Computed values

Q: What does r2SCAN meta-GGA give for Ba$_{3}$SrPt$_{2}$O$_{9}$ (space group #164)?
A: The lattice parameter a is 5.908 Å and the lattice parameter c is 7.410 Å.

Task: estimate the HSE06 hybrid DFT result for Pb incorporated on the Ir sublattice (Pb$_\text{Ir}$) in A15 V$_{3}$Ir (space group #223) (12.5% Pb substitution).
Answer: density of states within about 0.4 eV of the Fermi energy 0.564 states/eV per atom

Q: What does PET-MAD-S 1.6 (machine-learned potential) give for Hf$_{2}$ZrTl$_{6}$Ga$_{3}$ (space group #69)?
A: The formation energy from the elements is 0.00 eV/atom.

Q: What does r2SCAN meta-GGA give for the (100) surface of CaPt3P (space group I4mm) (6.0 Å film)?
A: The computed band gap E$_{g}$ is 0.00 eV.
Experimentally, bulk CaPt3P (antiperovskite-based tetragonal, P4/nmm) has a band gap of 0 eV (a metal, no gap).